When tetragonal antiperovskite Li₂HOCl is calculated with mTASK, the calculated widest gap near the Fermi level is 8.965 eV and the calculated gap between filled and empty levels is 8.965 eV.

We ran r2SCAN-L on MgPd2Ag6 [C2/m] and found that its density of states within about 0.2 eV of the Fermi level is 0.279 states/eV per atom.

When K2Cd2STeSe [Cm] is calculated with DFT (PBEsol), the mean electron mass is 0.19 electron masses.

We ran r2SCAN+SOC on a neutral Zn vacancy in RuCu3Zn4 [P4/mmm] (32-atom cell, from the pure elements) (remark: doubtful: it includes the strain energy of another functional's geometry) and found that its defect formation energy is 1.51 eV.

We ran r2SCAN meta-GGA on La₃Pt₂AuIn₃ [#189] and found that its density of states within about 0.4 eV of the Fermi level is 0.579 states/eV per atom.

When a NaSr₃Sb₂H(010) slab [#71] (12.2 Å thick) is calculated with r2SCAN meta-GGA, the distance between the film's outermost nuclei is 10.80 Å and the shortest distance between two atoms is 2.381 Å.

We ran DFT (PBEsol) on a neutral Va_O center (site 1 of 5) in ZnTe₂V₂O₁₀ [#2] (30-site supercell) and found that its net spin moment of the cell is 2 μB.

We ran HISS+SOC on the (110) surface of SrPtO3 [Cmcm] (6.1 Å film) and found that its calculated smallest direct gap is 2.639 eV.

When a zircon LuVO₄(100) slab (10.5 Å thick) is calculated with DFT (PBEsol), the surface energy is 0.60 J/m².

When Sr substituting for Ca (site 2 of 3) in Ca5AuZn4 [P4/mmm] (10% Sr) is calculated with HLE17, the density of states within about 0.4 eV of the Fermi level is 0.751 states/eV per atom.

We ran HISS on K₂TlPO₄ [#44] and found that its calculated smallest direct gap is 5.609 eV.

When a neutral H interstitial in ScRhIn5 [P4/mmm] (28-atom cell) is calculated with HSE06 hybrid DFT, the density of states within about 0.4 eV of the Fermi level is 0.270 states/eV per atom.